Relaxed structures from a DFT study of these cases:
- an O vacancy with added NH near the interface of amorphous HfO2 on amorphous In2O3
- an O vacancy near the interface of amorphous HfO2 on amorphous In2O3

They can include metastable forms and reference structures, such as a clean host or a free molecule. Learned potentials proposed many of the starting structures, and made any amorphous part.

A periodic cell (HHf40In52NO157, charge +4), relaxed in r2SCAN:
251
Lattice="11 0 0 0 11 0 0 0 26.2338" pbc="T T T"
O 7.748 3.747 0.039
O 10.841 9.529 0.001
O 9.53 7.223 0.331
Hf 7.684 8.153 0.273
O 5.773 9.41 0.304
O 0.023 4.556 0.402
Hf 5.782 5.377 0.359
O 4.03 6.317 0.442
In 1.883 5.641 0.489
O 1.007 0.838 0.581
In 9.756 0.268 0.669
O 7.657 0.965 0.742
O 2.723 3.664 0.971
O 2.749 9.708 1.098
In 4.129 8.187 1.313
In 5.688 0.3 1.445
In 0.751 2.898 1.438
O 3.752 1.268 1.604
O 6.655 6.995 1.589
O 8.628 9.444 1.638
O 9.869 2.004 1.947
In 10.802 8.301 1.888
O 1.675 7.231 1.975
In 7.878 2.863 2.116
O 5.63 4.519 2.137
In 2.111 0.152 2.492
O 6.089 1.949 2.711
In 4.211 3.027 2.727
O 0.998 4.729 2.894
O 0.241 10.111 3.046
O 8.204 4.677 3.199
O 1.329 1.939 3.308
O 4.356 7.426 3.317
O 5.63 10.165 3.288
In 7.532 9.263 3.35
In 6.344 6.007 3.477
In 10.147 5.329 3.604
In 2.401 6.384 3.726
O 10.09 7.44 3.697
In 10.268 1.473 4.003
O 8.241 1.998 4.147
O 3.524 4.499 4.145
O 7.172 7.622 4.448
O 2.696 10.545 4.516
In 1.628 3.569 4.649
In 6.338 0.934 4.655
O 4.327 1.992 4.686
In 4.278 9.025 4.789
O 10.453 3.455 4.889
In 0.814 9.541 5.019
O 7.949 10.448 4.972
O 2.292 8.008 5.172
In 8.152 3.722 5.366
O 6.345 5.063 5.414
O 1.328 5.574 5.515
In 8.941 7.551 5.581
O 10.767 0.438 5.718
O 9.225 5.532 5.678
In 4.789 3.685 5.852
In 3.234 0.834 6.169
O 5.121 10.667 6.151
O 6.685 2.446 6.263
O 1.873 2.537 6.45
O 10.393 8.836 6.465
O 4.627 7.903 6.6
In 9.05 10.533 6.693
In 10.815 4.794 6.827
In 2.652 6.701 6.89
O 4.146 5.177 7.218
In 5.983 6.327 7.183
O 7.587 7.89 7.16
O 4.24 2.294 7.52
In 0.384 1.572 7.586
O 9.833 3.086 7.641
O 1.936 10.864 7.659
In 5.748 9.367 7.821
In 6.081 1.424 7.983
O 1.528 4.951 8.101
O 7.46 10.788 8.075
O 10.193 0.058 8.432
O 9.882 5.95 8.445
O 1.655 7.651 8.441
In 2.977 3.594 8.535
O 7.244 5.147 8.6
In 0.504 9.345 8.557
In 8.268 7.175 9.012
O 5.906 7.674 9.076
O 4.78 10.915 9.058
O 1.589 2.103 9.411
In 9.062 3.935 9.398
In 0.669 6.13 9.543
In 2.779 0.306 9.649
O 9.683 8.75 9.617
O 6.535 2.295 9.799
In 8.708 10.835 9.994
O 4.106 4.354 10.066
In 6.129 4.364 10.194
O 1.51 9.861 10.449
O 10.724 4.506 10.542
O 9.472 1.849 10.586
O 6.83 10.042 10.836
In 5.618 0.768 10.992
O 7.986 7.208 11.121
In 5.941 8.007 11.094
In 0.487 2.624 11.184
O 7.969 4.248 11.277
O 0.67 7.025 11.407
O 3.631 1.01 11.472
In 9.783 8.19 11.674
O 5.801 5.818 11.81
O 1.95 4.176 11.913
O 3.827 7.441 11.869
In 3.741 5.193 11.952
In 2.054 8.574 11.969
O 9.176 10.231 12.053
In 8.437 2.523 12.352
O 6.833 1.215 12.617
In 0.212 5.286 12.641
In 7.669 5.74 12.822
O 0.977 1.345 12.887
O 10.31 3.474 12.999
O 6.114 8.707 13.107
In 3.029 2.129 13.171
O 4.604 3.466 13.189
O 0.236 8.851 13.23
O 9.489 6.708 13.278
In 7.401 10.34 13.304
In 10.545 10.803 13.511
O 3.142 9.008 13.773
Hf 4.64 7.696 13.983
O 9.259 1.47 14.072
O 3.825 5.786 14.141
O 7.335 3.82 14.182
O 1.691 3.564 14.395
O 0.697 6.197 14.539
O 6.407 6.325 14.555
Hf 0.119 2.461 14.745
O 3.771 0.828 14.774
Hf 5.34 4.313 14.82
O 8.958 9.438 14.806
Hf 10.363 7.759 14.903
In 2.365 10.308 15.114
O 0.59 0.362 15.317
O 7.026 0.437 15.293
Hf 2.241 5.244 15.424
Hf 8.018 2.408 15.556
O 9.783 3.733 15.667
O 1.04 8.59 15.745
O 5.329 8.353 15.838
O 3.616 3.808 16.028
O 8.992 6.611 16.088
O 5.972 2.718 16.19
Hf 5.113 0.778 16.338
O 3.155 6.947 16.38
Hf 6.943 6.953 16.479
O 9.343 1.179 16.638
Hf 8.325 10.427 16.625
O 0.936 2.346 16.72
N 4.97 9.488 16.674
O 5.581 5.42 16.755
O 3.548 9.527 16.846
H 3.947 6.642 16.851
Hf 9.413 4.893 17.24
O 7.448 8.712 17.241
O 1.571 4.995 17.318
O 10.205 9.787 17.274
O 8.059 3.401 17.425
Hf 1.921 8.254 17.452
Hf 0.129 0.691 17.584
O 3.607 1.15 17.681
Hf 2.576 3.129 17.684
O 6.416 0.252 17.833
Hf 6.27 4.09 18.029
O 0.175 7.246 18.039
O 7.645 5.762 18.19
O 1.52 10.058 18.389
O 4.463 3.404 18.568
O 10.51 4.474 18.835
Hf 6.494 9.543 18.918
O 8.443 10.391 18.85
O 5.659 7.597 18.998
Hf 9.947 8.763 19.036
O 10.071 1.554 19.129
O 1.508 1.682 19.078
O 2.669 7.139 19.158
Hf 2.91 0.223 19.408
Hf 1.046 5.821 19.354
O 2.199 4.031 19.6
O 8.252 7.98 19.619
O 4.465 9.85 19.818
O 6.109 4.527 20.108
Hf 0.192 2.958 20.171
Hf 7.045 6.536 20.239
Hf 8.823 0.638 20.437
Hf 4.044 7.942 20.398
Hf 4.193 3.571 20.541
O 0.07 7.496 20.544
O 10.432 10.047 20.459
O 7.159 1.881 20.645
O 3.902 1.566 20.701
O 6.983 10.274 21.011
O 8.514 5.237 21.1
O 0.308 4.928 21.186
O 1.933 10.738 21.249
O 9.549 2.556 21.389
O 5.423 7.006 21.426
Hf 5.719 0.794 21.753
Hf 7.499 3.599 21.798
Hf 0.795 9.124 21.794
O 1.158 2.481 21.933
O 3.273 4.742 21.885
O 2.66 8.077 21.887
Hf 9.895 6.478 22.043
O 7.851 7.515 22.088
O 5.404 2.883 22.23
O 9.163 0.194 22.414
O 9.984 8.534 22.736
O 4.223 10.921 22.754
Hf 2.423 1.046 22.857
Hf 8.044 9.548 22.887
Hf 1.387 4.407 22.978
O 6.431 4.971 22.977
O 0.75 6.487 23.083
Hf 10.149 1.815 23.333
Hf 6.357 6.938 23.406
O 6.725 0.462 23.53
O 8.155 2.943 23.569
Hf 4.455 4.436 23.584
O 6.134 8.963 23.586
O 0.733 0.627 23.813
O 2.998 2.848 23.758
O 4.465 6.503 23.818
O 1.154 9.084 23.832
Hf 2.562 7.332 23.941
O 10.787 3.679 23.95
O 9.366 6.25 24.016
O 2.519 5.227 24.471
Hf 4.96 10.305 24.595
Hf 10.447 7.944 24.782
O 8.514 9.036 24.803
O 3.083 0.474 24.865
O 3.486 8.918 24.922
O 9.28 1.247 25.07
Hf 7.331 1.895 25.154
O 6.88 6.609 25.337
O 5.11 3.832 25.408
In 9.436 4.678 25.367
O 5.436 1.099 25.628
O 1.26 7.329 25.571
Hf 1.737 10.152 25.599
In 3.568 2.274 25.872

A periodic cell (HHf40In52NO157, charge +6), relaxed in r2SCAN:
251
Lattice="11 0 0 0 11 0 0 0 26.2338" pbc="T T T"
O 7.757 3.767 0.045
O 9.539 7.239 0.336
Hf 7.679 8.17 0.295
O 5.766 9.409 0.295
O 0.055 4.563 0.389
Hf 5.806 5.378 0.377
O 4.052 6.319 0.431
In 1.905 5.647 0.492
O 1.006 0.852 0.574
In 9.754 0.286 0.673
O 7.659 0.982 0.743
O 2.738 3.673 0.973
O 2.751 9.732 1.079
In 4.081 8.178 1.328
In 0.763 2.908 1.442
In 5.692 0.297 1.455
O 3.761 1.274 1.609
O 6.687 6.982 1.594
O 8.624 9.461 1.641
O 9.875 2.02 1.948
In 10.822 8.305 1.891
O 1.725 7.253 1.964
In 7.883 2.87 2.135
O 5.646 4.513 2.145
In 2.12 0.16 2.494
O 6.1 1.943 2.72
In 4.226 3.026 2.738
O 1.01 4.745 2.893
O 0.254 10.113 3.035
O 8.217 4.68 3.211
O 1.337 1.946 3.307
O 4.373 7.417 3.318
O 5.635 10.163 3.294
In 7.537 9.265 3.359
In 6.354 6.006 3.485
In 10.158 5.33 3.616
In 2.413 6.379 3.728
O 10.124 7.443 3.703
In 10.279 1.482 4.003
O 8.252 2 4.161
O 3.539 4.495 4.151
O 7.191 7.618 4.449
O 2.707 10.541 4.508
In 1.645 3.571 4.649
In 6.349 0.934 4.665
O 4.343 1.986 4.695
In 4.287 9.021 4.785
O 10.471 3.458 4.901
In 0.825 9.531 5.004
O 7.949 10.446 4.982
O 2.306 8.004 5.17
In 8.16 3.721 5.378
O 6.355 5.052 5.416
O 1.342 5.572 5.519
In 8.957 7.551 5.578
O 10.782 0.435 5.71
O 9.235 5.533 5.694
In 4.801 3.672 5.864
In 3.246 0.826 6.161
O 5.132 10.661 6.16
O 6.698 2.439 6.287
O 1.896 2.538 6.452
O 10.41 8.834 6.466
O 4.639 7.889 6.594
In 9.065 10.534 6.683
In 10.83 4.779 6.822
In 2.671 6.692 6.885
O 4.16 5.163 7.226
In 5.994 6.316 7.168
O 7.593 7.883 7.155
O 4.25 2.267 7.542
In 0.399 1.567 7.566
O 1.954 10.851 7.647
O 9.85 3.078 7.659
In 5.756 9.354 7.801
In 6.093 1.409 8.001
O 1.537 4.938 8.1
O 7.478 10.772 8.092
O 10.216 0.05 8.422
O 1.683 7.64 8.448
In 2.981 3.578 8.525
O 9.889 5.922 8.473
In 0.527 9.334 8.517
O 7.255 5.143 8.605
In 8.274 7.168 8.999
O 5.918 7.672 9.072
O 4.809 10.887 9.089
O 1.588 2.081 9.406
In 9.086 3.958 9.4
In 0.689 6.123 9.531
In 2.796 0.295 9.623
O 9.713 8.721 9.589
O 6.533 2.273 9.837
In 8.731 10.822 9.95
O 4.117 4.361 10.055
In 6.142 4.348 10.184
O 1.516 9.855 10.433
O 9.447 1.819 10.609
O 10.774 4.481 10.561
O 6.845 10.045 10.894
In 5.601 0.774 11.019
O 8.001 7.217 11.122
In 5.939 7.969 11.077
In 0.448 2.552 11.154
O 7.981 4.235 11.281
O 0.731 6.973 11.424
O 3.613 1.016 11.466
In 9.845 8.147 11.624
O 5.817 5.811 11.818
O 2.016 4.039 11.936
In 3.759 5.183 11.927
O 3.834 7.416 11.894
In 2.074 8.572 11.932
O 9.239 10.194 11.984
In 8.403 2.505 12.367
In 0.252 5.215 12.631
O 6.797 1.17 12.715
In 7.689 5.741 12.809
O 0.957 1.325 12.904
O 10.301 3.438 13.01
In 2.978 2.258 13.058
O 6.098 8.661 13.099
In 7.423 10.24 13.095
O 4.66 3.476 13.204
O 9.524 6.674 13.242
O 0.262 8.855 13.219
In 10.523 10.807 13.475
O 3.158 9.025 13.751
Hf 4.62 7.672 13.966
O 9.217 1.455 14.084
O 3.821 5.771 14.114
O 7.354 3.859 14.203
O 1.649 3.589 14.412
O 0.741 6.204 14.509
O 6.399 6.386 14.586
O 3.647 0.955 14.715
Hf 0.103 2.436 14.759
Hf 5.372 4.378 14.809
Hf 10.396 7.713 14.834
O 8.949 9.436 14.753
In 2.286 10.34 14.987
O 0.54 0.332 15.327
Hf 2.261 5.228 15.418
O 6.981 0.584 15.572
Hf 8.036 2.444 15.598
O 9.807 3.745 15.689
O 0.99 8.612 15.771
O 5.379 8.485 15.856
O 3.641 3.795 16.018
O 9.022 6.613 16.069
Hf 4.972 1.027 16.16
O 5.977 2.835 16.224
N 4.854 9.706 16.246
O 3.222 6.989 16.303
Hf 7.015 7.001 16.517
Hf 8.395 10.419 16.526
O 9.417 1.192 16.599
O 0.99 2.338 16.711
O 3.525 9.578 16.669
O 5.596 5.51 16.782
H 3.986 6.645 16.802
Hf 9.444 4.903 17.25
O 1.633 5.028 17.326
O 7.608 8.715 17.311
O 5.534 10.252 17.345
Hf 1.952 8.238 17.421
O 8.064 3.439 17.466
O 10.147 9.848 17.456
Hf 0.169 0.703 17.608
O 3.67 1.204 17.685
Hf 2.591 3.151 17.701
O 0.208 7.219 18.021
Hf 6.276 4.182 18.052
O 7.707 5.837 18.213
O 1.62 10.047 18.344
O 4.487 3.458 18.579
O 7.881 10.926 18.611
O 10.557 4.477 18.823
O 5.679 7.592 18.989
Hf 9.965 8.611 19.028
O 10.089 1.558 19.116
O 1.533 1.681 19.073
O 2.689 7.143 19.128
Hf 6.555 9.469 19.083
Hf 2.937 0.236 19.438
Hf 1.087 5.807 19.373
O 2.211 4.026 19.612
O 8.161 8.169 19.69
O 4.486 9.846 19.884
O 6.114 4.591 20.124
Hf 0.197 2.96 20.183
Hf 7.05 6.552 20.305
O 10.317 10.025 20.328
Hf 8.763 0.713 20.374
Hf 4.015 7.948 20.423
O 0.058 7.489 20.527
O 7.107 1.929 20.64
Hf 4.207 3.596 20.56
O 3.909 1.588 20.701
O 6.995 10.3 21.027
O 8.534 5.259 21.086
O 0.319 4.924 21.184
O 1.891 10.768 21.221
O 9.515 2.571 21.35
O 5.425 7.054 21.429
Hf 5.717 0.828 21.805
Hf 7.493 3.629 21.811
Hf 0.761 9.163 21.783
O 1.144 2.484 21.931
O 3.279 4.776 21.876
O 2.606 8.105 21.856
Hf 9.908 6.463 22.087
O 7.854 7.51 22.101
O 5.397 2.912 22.25
O 9.174 0.209 22.352
O 9.979 8.54 22.719
O 4.209 10.942 22.756
Hf 2.415 1.067 22.873
Hf 8.062 9.576 22.893
Hf 1.391 4.404 22.992
O 6.427 5.018 22.95
O 0.761 6.482 23.073
Hf 10.124 1.822 23.327
Hf 6.352 6.976 23.441
O 6.736 0.485 23.538
O 8.142 2.95 23.56
Hf 4.451 4.47 23.598
O 6.133 8.999 23.563
O 2.984 2.873 23.744
O 0.718 0.64 23.808
O 4.455 6.539 23.802
O 1.139 9.103 23.81
O 10.763 3.697 23.926
Hf 2.544 7.35 23.941
O 9.37 6.264 24.034
O 2.529 5.242 24.472
Hf 4.953 10.306 24.614
Hf 10.44 7.971 24.801
O 8.51 9.043 24.799
O 3.078 0.503 24.863
O 3.469 8.94 24.902
O 9.267 1.248 25.056
Hf 7.322 1.922 25.175
O 6.886 6.622 25.342
O 5.134 3.837 25.395
In 9.449 4.702 25.396
O 5.436 1.104 25.632
O 1.257 7.34 25.565
Hf 1.726 10.184 25.598
In 3.583 2.286 25.884
O 10.836 9.546 26.231

A periodic cell (HHf40In52NO157, charge +5, net moment 1 μB), relaxed in r2SCAN:
251
Lattice="11 0 0 0 11 0 0 0 26.2338" pbc="T T T"
O 10.861 9.485 0.018
O 5.818 9.443 0.246
Hf 5.547 5.465 0.349
Hf 7.697 8.133 0.306
O 0.024 4.518 0.409
O 9.519 7.186 0.364
O 3.856 6.432 0.527
In 9.798 0.233 0.649
O 1.052 0.801 0.553
O 7.708 0.858 0.709
In 1.78 5.69 0.748
O 2.748 3.667 0.97
O 2.818 9.681 1.121
In 5.731 0.317 1.406
In 0.792 2.854 1.391
In 4.307 8.26 1.46
O 3.793 1.265 1.581
O 6.448 7.164 1.645
O 8.648 9.37 1.706
O 9.903 1.977 1.892
In 10.723 8.358 1.973
In 7.936 2.88 2.077
O 5.608 4.578 2.102
O 1.552 7.334 2.128
In 2.152 0.148 2.481
O 6.127 1.987 2.647
In 4.217 3.046 2.706
O 1.056 4.806 2.867
O 8.274 4.755 3.001
O 0.214 10.214 3.078
O 5.617 10.147 3.234
O 1.391 1.966 3.27
O 4.28 7.478 3.429
In 7.494 9.209 3.399
In 6.502 5.939 3.465
In 10.168 5.34 3.597
In 2.383 6.471 3.835
O 10.096 7.463 3.796
In 10.312 1.451 3.931
O 8.281 2.038 4.113
O 3.545 4.503 4.161
O 7.21 7.565 4.513
O 2.694 10.571 4.512
In 6.361 0.967 4.593
In 1.638 3.605 4.635
O 4.375 1.991 4.66
O 10.497 3.454 4.785
In 4.246 9.057 4.853
In 0.809 9.591 5.044
O 7.915 10.476 4.961
O 2.258 8.071 5.331
O 6.435 5.007 5.416
In 8.307 3.606 5.526
O 1.372 5.584 5.572
O 10.76 0.489 5.705
O 9.248 5.488 5.66
In 9.003 7.519 5.674
In 4.819 3.71 5.82
In 3.239 0.868 6.148
O 6.72 2.403 6.245
O 5.119 10.682 6.168
O 1.883 2.572 6.446
O 10.396 8.909 6.502
O 4.649 7.903 6.621
In 9.041 10.581 6.665
In 10.839 4.897 6.913
In 2.674 6.747 7.022
In 6.043 6.338 7.116
O 7.598 7.884 7.206
O 4.211 5.187 7.257
In 0.387 1.598 7.54
O 4.255 2.317 7.49
O 9.71 3.115 7.469
O 1.933 10.893 7.65
In 5.761 9.352 7.821
In 6.064 1.389 7.914
O 7.458 10.777 8.072
O 1.581 5.004 8.155
O 10.149 6.423 8.206
O 10.194 0.11 8.409
In 3.014 3.62 8.508
O 7.331 5.172 8.617
In 0.46 9.3 8.56
O 1.78 7.701 8.66
In 8.387 7.131 9.015
O 5.855 7.655 9.075
O 4.787 10.958 9.061
In 8.768 3.551 9.336
O 1.572 2.175 9.397
In 2.742 0.349 9.618
O 6.689 2.418 9.648
In 0.679 6.088 9.66
O 9.634 8.835 9.678
In 8.723 10.828 9.952
O 4.112 4.216 10.166
In 6.097 4.534 10.2
O 10.419 4.469 10.186
O 1.395 10.002 10.48
O 9.415 1.84 10.619
O 6.842 10.111 10.845
In 5.671 0.872 10.891
In 5.987 8.085 11.035
In 0.429 2.88 11.086
O 7.979 7.208 11.114
O 3.682 1.067 11.395
O 7.831 4.293 11.36
O 0.477 7.146 11.451
O 1.681 4.695 11.594
O 3.705 7.458 11.831
In 9.684 8.263 11.77
In 3.648 5.245 11.939
O 5.721 5.963 11.89
In 1.959 8.623 11.886
O 9.161 10.312 12.047
In 8.394 2.604 12.374
O 6.778 1.298 12.597
O 1.014 1.548 12.782
O 10.286 3.627 12.928
In 0.124 5.511 12.854
In 7.639 5.825 12.851
In 3.108 2.085 13.103
O 6.119 8.745 13.053
O 4.511 3.574 13.17
In 7.37 10.406 13.246
In 10.632 10.975 13.295
O 9.421 6.833 13.415
O 0.208 8.978 13.363
O 3.125 9.135 13.591
Hf 4.583 7.748 13.78
O 9.297 1.557 14.028
O 1.653 3.775 14.248
O 3.784 5.866 14.168
O 7.29 3.874 14.259
O 6.355 6.428 14.595
O 3.759 0.899 14.713
Hf 0.158 2.569 14.65
O 0.652 6.372 14.732
O 8.755 9.413 14.736
Hf 5.296 4.394 14.829
In 2.356 10.355 14.996
Hf 10.381 8.046 15.118
O 0.584 0.431 15.194
O 6.98 0.489 15.251
Hf 2.222 5.332 15.464
Hf 8.037 2.402 15.553
O 9.788 3.712 15.655
O 4.909 8.695 15.674
O 1.271 8.71 15.811
O 3.589 3.829 15.995
O 5.963 2.749 16.213
O 9.07 6.586 16.184
Hf 5.09 0.898 16.28
N 4.213 9.606 16.322
Hf 7.084 6.843 16.479
O 3.199 6.925 16.509
Hf 8.204 10.329 16.546
O 9.307 1.037 16.596
O 0.935 2.37 16.657
O 5.612 5.409 16.776
H 3.999 6.601 16.952
O 10.023 9.343 16.979
O 7.135 8.66 17.126
Hf 9.457 4.832 17.278
O 8.091 3.328 17.437
O 1.583 4.973 17.351
Hf 0.144 0.723 17.475
O 3.558 1.102 17.579
Hf 2.007 8.251 17.562
O 3.961 9.264 17.611
Hf 2.587 3.135 17.685
O 6.232 10.997 17.702
Hf 6.296 4.051 18.038
O 0.301 7.243 18.073
O 7.683 5.684 18.199
O 1.422 10.118 18.272
O 4.485 3.338 18.543
O 8.485 10.341 18.716
O 10.553 4.456 18.861
O 1.552 1.667 19.018
Hf 9.96 8.689 18.986
Hf 6.545 9.459 19.014
O 10.12 1.506 19.058
O 5.671 7.604 19.168
O 2.71 7.174 19.316
Hf 2.939 0.164 19.358
Hf 1.111 5.802 19.421
O 8.243 7.921 19.51
O 2.241 4.006 19.603
O 6.118 4.493 20.099
O 4.615 9.931 20.079
Hf 0.231 2.91 20.159
Hf 7.053 6.479 20.312
Hf 8.881 0.569 20.395
O 10.426 9.973 20.414
Hf 4.216 3.523 20.54
O 3.871 1.518 20.643
O 7.17 1.781 20.572
O 0.062 7.442 20.57
Hf 4.094 7.967 20.584
O 7.115 10.19 20.961
O 8.534 5.158 21.11
O 0.35 4.88 21.198
O 1.963 10.629 21.167
O 9.577 2.466 21.324
O 5.427 6.904 21.533
Hf 5.704 0.656 21.648
Hf 7.505 3.495 21.769
Hf 0.797 9.07 21.845
O 1.185 2.425 21.906
O 3.31 4.694 21.877
O 7.876 7.462 22.043
O 2.655 8 22.008
Hf 9.911 6.406 22.075
O 5.422 2.777 22.173
O 9.2 0.132 22.368
O 4.227 10.877 22.737
Hf 2.458 0.99 22.829
O 9.989 8.482 22.764
Hf 8.053 9.514 22.895
Hf 1.409 4.35 23
O 6.464 4.881 22.967
O 0.706 6.404 23.163
Hf 10.182 1.738 23.291
O 6.743 0.325 23.441
O 8.18 2.808 23.496
Hf 6.471 6.835 23.488
O 6.135 8.859 23.547
Hf 4.478 4.383 23.583
O 0.757 0.511 23.705
O 3.013 2.784 23.741
O 10.79 3.608 23.936
O 1.153 8.985 23.889
O 9.268 6.208 24.024
O 4.577 6.422 23.982
Hf 2.593 7.247 24.051
O 2.574 5.164 24.425
Hf 4.994 10.253 24.572
Hf 10.455 7.88 24.823
O 8.491 8.963 24.816
O 3.094 0.426 24.855
O 3.512 8.881 24.914
O 9.332 1.117 25.008
Hf 7.398 1.8 25.127
O 5.07 3.848 25.445
In 9.452 4.625 25.363
O 6.897 6.528 25.45
O 5.473 1.087 25.557
O 1.253 7.242 25.629
Hf 1.792 10.08 25.628
In 3.58 2.24 25.862
O 7.853 3.559 26.197

A periodic cell (HHf40In52NO157, charge +6), relaxed in r2SCAN:
251
Lattice="11 0 0 0 11 0 0 0 26.2338" pbc="T T T"
O 7.77 3.717 0.042
O 10.853 9.528 0.023
Hf 7.684 8.156 0.322
O 5.77 9.406 0.309
O 0.028 4.557 0.431
Hf 5.758 5.393 0.385
O 9.539 7.23 0.375
O 4.012 6.328 0.457
O 1.021 0.853 0.567
In 1.875 5.645 0.591
In 9.759 0.258 0.694
O 7.67 0.945 0.752
O 2.739 3.667 0.977
O 2.763 9.752 1.088
In 0.77 2.887 1.419
In 4.07 8.186 1.356
In 5.7 0.294 1.459
O 3.776 1.281 1.609
O 6.648 7.001 1.612
O 8.635 9.443 1.671
O 9.887 2.009 1.935
In 10.825 8.327 1.921
O 1.743 7.31 2.01
In 7.898 2.871 2.121
O 5.641 4.53 2.154
In 2.133 0.179 2.495
O 6.108 1.959 2.704
In 4.226 3.039 2.738
O 1.047 4.808 2.887
O 0.25 10.161 3.047
O 8.227 4.691 3.186
O 1.363 1.978 3.295
O 4.374 7.443 3.349
O 5.645 10.174 3.31
In 7.547 9.268 3.393
In 6.378 6.02 3.492
In 10.166 5.348 3.593
O 10.178 7.464 3.747
In 2.415 6.424 3.783
In 10.304 1.494 3.986
O 8.275 2.008 4.139
O 3.552 4.521 4.163
O 7.256 7.608 4.474
O 2.715 10.569 4.51
In 6.356 0.963 4.64
In 1.652 3.605 4.646
O 4.349 2.013 4.69
In 4.284 9.056 4.791
O 10.497 3.479 4.862
In 0.833 9.564 5.011
O 7.946 10.479 4.991
O 2.304 8.044 5.229
In 8.188 3.729 5.352
O 6.364 5.084 5.42
O 1.384 5.588 5.565
In 9.017 7.548 5.637
O 10.806 0.472 5.706
O 9.239 5.525 5.658
In 4.801 3.721 5.852
In 3.249 0.859 6.162
O 6.706 2.482 6.236
O 5.142 10.718 6.176
O 1.907 2.568 6.454
O 10.427 8.894 6.485
O 4.658 7.935 6.579
In 9.085 10.587 6.673
In 10.831 4.824 6.846
In 2.674 6.739 6.96
In 6.021 6.376 7.132
O 7.601 7.902 7.185
O 4.202 5.206 7.285
O 4.27 2.322 7.517
In 0.416 1.596 7.559
O 9.813 3.091 7.6
O 1.962 10.884 7.665
In 5.774 9.389 7.79
In 6.102 1.427 7.915
O 1.557 4.945 8.138
O 7.484 10.81 8.052
O 10.12 6.309 8.19
O 10.229 0.1 8.422
In 3.005 3.602 8.519
In 0.51 9.318 8.534
O 7.345 5.184 8.614
O 1.763 7.676 8.579
In 8.412 7.129 8.954
O 5.824 7.689 9.055
O 4.809 10.983 9.07
O 1.592 2.14 9.419
In 8.842 3.614 9.381
In 2.774 0.328 9.643
In 0.671 6.082 9.577
O 9.654 8.831 9.623
O 6.712 2.424 9.666
In 8.742 10.853 9.939
In 6.113 4.516 10.15
O 4.153 4.19 10.157
O 10.433 4.53 10.4
O 1.445 9.941 10.468
O 9.421 1.845 10.645
O 6.874 10.175 10.784
In 5.663 0.907 10.905
In 6.138 8.192 10.97
In 0.435 2.763 11.109
O 8.008 7.174 11.058
O 7.781 4.289 11.381
O 0.507 7.082 11.387
O 3.675 1.032 11.454
O 1.734 4.467 11.647
In 9.732 8.242 11.666
O 3.596 7.288 11.775
In 3.645 5.103 11.945
In 1.978 8.559 11.883
O 5.683 6.094 12.016
O 9.124 10.244 12.062
In 8.38 2.593 12.408
O 6.768 1.284 12.62
In 0.092 5.386 12.655
O 0.981 1.431 12.806
In 7.636 5.804 12.845
O 10.273 3.534 12.975
O 6.144 8.777 13.025
In 3.064 2.042 13.173
O 4.543 3.488 13.188
O 9.437 6.804 13.311
O 0.26 8.936 13.272
In 7.381 10.427 13.314
In 10.557 10.906 13.349
Hf 4.687 7.506 13.533
O 3.214 8.922 13.663
O 9.255 1.493 14.055
O 3.811 5.765 14.204
O 1.707 3.607 14.272
O 7.298 3.819 14.256
O 0.666 6.225 14.553
O 6.404 6.355 14.564
Hf 0.149 2.484 14.689
O 3.658 0.765 14.781
O 8.877 9.38 14.842
Hf 5.311 4.326 14.852
Hf 10.357 7.827 14.918
In 2.215 10.207 14.859
O 0.541 0.353 15.213
O 7.009 0.46 15.296
Hf 2.206 5.248 15.428
Hf 8.03 2.384 15.58
O 9.799 3.679 15.672
O 5.253 8.362 15.763
O 1.096 8.595 15.752
O 3.587 3.785 16.026
N 4.758 9.472 15.987
O 9.064 6.548 16.099
O 5.95 2.694 16.241
Hf 5.043 0.854 16.287
O 3.121 6.894 16.493
Hf 7.079 6.851 16.48
O 9.301 1.097 16.645
Hf 8.258 10.351 16.615
O 0.953 2.29 16.66
O 3.681 9.505 16.669
O 5.621 5.398 16.756
H 3.929 6.576 16.926
O 7.376 8.614 17.24
Hf 9.467 4.823 17.262
O 1.486 4.935 17.301
O 10.182 9.72 17.287
O 8.069 3.36 17.445
Hf 1.862 8.188 17.503
Hf 0.115 0.658 17.551
O 3.632 1.148 17.692
Hf 2.555 3.109 17.694
O 6.145 10.829 17.654
Hf 6.285 4.081 18.06
O 0.168 7.228 18.056
O 7.698 5.73 18.191
O 1.633 10.044 18.3
O 4.453 3.432 18.569
O 8.371 10.425 18.817
O 10.504 4.435 18.885
O 1.506 1.657 19.047
O 5.645 7.572 19.049
O 10.086 1.515 19.114
Hf 9.909 8.723 19.061
Hf 6.54 9.445 19.087
O 2.641 7.112 19.206
Hf 1.033 5.779 19.415
Hf 2.916 0.221 19.459
O 2.188 4.008 19.605
O 8.177 8.008 19.643
O 4.448 9.804 19.823
O 6.115 4.525 20.117
Hf 0.202 2.915 20.193
Hf 7.033 6.499 20.323
Hf 8.832 0.636 20.444
O 10.431 10.02 20.424
Hf 4.013 7.914 20.456
O 7.157 1.862 20.624
Hf 4.198 3.566 20.555
O 0.031 7.465 20.553
O 3.899 1.562 20.716
O 6.989 10.259 21.037
O 8.527 5.215 21.112
O 0.316 4.894 21.209
O 1.922 10.714 21.244
O 9.553 2.517 21.384
O 5.419 7.007 21.469
Hf 5.736 0.796 21.808
Hf 7.51 3.576 21.816
Hf 0.785 9.1 21.83
O 1.17 2.453 21.939
O 3.288 4.745 21.877
O 2.633 8.063 21.922
Hf 9.9 6.444 22.097
O 7.856 7.487 22.109
O 5.422 2.872 22.236
O 9.188 0.164 22.407
O 9.982 8.509 22.756
O 4.234 10.9 22.755
Hf 2.445 1.034 22.871
Hf 8.058 9.537 22.931
Hf 1.401 4.381 23.006
O 6.442 4.975 22.957
O 0.76 6.459 23.093
Hf 10.157 1.788 23.355
O 6.751 0.445 23.542
Hf 6.37 6.931 23.462
O 8.164 2.914 23.568
Hf 4.462 4.438 23.6
O 6.139 8.954 23.596
O 3.01 2.841 23.747
O 0.751 0.601 23.82
O 4.479 6.498 23.854
O 1.14 9.057 23.863
O 10.791 3.656 23.961
Hf 2.555 7.305 23.994
O 9.366 6.237 24.055
O 2.541 5.204 24.474
Hf 4.962 10.278 24.631
Hf 10.446 7.934 24.833
O 8.517 9.023 24.832
O 3.104 0.482 24.862
O 3.472 8.916 24.933
O 9.29 1.215 25.074
Hf 7.344 1.885 25.183
O 5.127 3.836 25.413
In 9.448 4.663 25.397
O 6.897 6.597 25.373
O 5.451 1.091 25.629
O 1.247 7.276 25.601
Hf 1.733 10.183 25.6
In 3.594 2.276 25.885
